{"formula": "C49 hafnium disilicide", "sg": "No. 63", "xc": "PBEsol", "density of states within about 0.4 eV of the Fermi level [states/eV per atom]": 0.246}
{"formula": "PtCuAsS2", "sg": "Cmc21", "case": "Sb substituting for Pt, 1 in 6", "xc": "optB86b-vdW", "density of states within about 0.4 eV of the Fermi level [states/eV per atom]": 0.228}